## Pb₂BrI₃ [P3m1]
SevenNet-l3i5+D3(BJ) (machine-learned potential) results
lowest Γ-point phonon frequency excluding acoustic modes (imaginary reported as negative): 13.45 cm-1

## InGa2N3 [I-4m2], +2% uniaxial strain along [001]
r2SCAN results
lowest Γ-point phonon frequency excluding acoustic modes (imaginary reported as negative): 125.3 cm-1

## CaAl₂Si₂ [P3̄m1], (0001) in-plane biaxial strain of +1%
r2SCAN results
lowest Γ-point phonon frequency excluding acoustic modes (imaginary reported as negative): 123.1 cm-1

## TaW₃Mo₃ [Cm]
SevenNet-0 (machine-learned potential) results
lowest Γ-point phonon frequency excluding acoustic modes (imaginary reported as negative): 55.55 cm-1

## ZrSiO₄ (zirconium orthosilicate) [P2]
PBEsol results
lowest Γ-point phonon frequency excluding acoustic modes (imaginary reported as negative): 49.89 cm-1
mean electronic dielectric constant ε∞: 3.040
n_avg (long-wavelength limit, mean over directions): 1.744
measured: ZrSiO4 (phase not stated): electronic permittivity 3.8 (refractive index squared); ZrSiO4 (zircon, I41/amd): refractive index 1.923 (white light)

## SnSi₉ [R3m]
MACE-MPA-0 (machine-learned potential) results
lowest Γ-point phonon frequency excluding acoustic modes (imaginary reported as negative): 55.45 cm-1

## SiGe [P3m1], (0001) in-plane biaxial strain of +2.4%
PET-OMAD-S (machine-learned potential) results
lowest Γ-point phonon frequency excluding acoustic modes (imaginary reported as negative): 63.60 cm-1

## Ge₅SnN₈ [Pm]
PET-OMAD-S (machine-learned potential) results
lowest Γ-point phonon frequency excluding acoustic modes (imaginary reported as negative): 62.84 cm-1

## Pb2HfZrO6 [P4/mmm]
MACE-MPA-0 (machine-learned potential) results
lowest Γ-point phonon frequency excluding acoustic modes (imaginary reported as negative): -149.0 cm-1

## InB₃P₄ [P4̄3m]
MACE-MPA-0 (machine-learned potential) results
lowest Γ-point phonon frequency excluding acoustic modes (imaginary reported as negative): 133.2 cm-1

## ZnTe (zinc telluride), (001) in-plane biaxial strain of +2.4%
LDA results
lowest Γ-point phonon frequency excluding acoustic modes (imaginary reported as negative): 185.4 cm-1

## RbCdF₃ (rubidium cadmium trifluoride) [Pm3̄m], ε_biax = -2.25% in the (110) plane, all other strains zero
PBE results
lowest Γ-point phonon frequency excluding acoustic modes (imaginary reported as negative): 59.39 cm-1
mean electronic dielectric constant ε∞: 2.407
n_avg (long-wavelength limit, mean over directions): 1.552

## YAl₂ (yttrium dialuminide) [Fd3̄m]
PBEsol results
lowest Γ-point phonon frequency excluding acoustic modes (imaginary reported as negative): 160.0 cm-1

## PbZrO3 [Amm2], +1.5% uniaxial strain along [010], other dimensions held
PET-OMat-S (machine-learned potential) results
lowest Γ-point phonon frequency excluding acoustic modes (imaginary reported as negative): -69.48 cm-1

## wurtzite mercuric telluride, (112̄0) in-plane biaxial strain of +2.4%
SevenNet-l3i5 (machine-learned potential) results
lowest Γ-point phonon frequency excluding acoustic modes (imaginary reported as negative): 22.80 cm-1

## Na4CdTl3 [P-4m2]
PBEsol results
lowest Γ-point phonon frequency excluding acoustic modes (imaginary reported as negative): 30.39 cm-1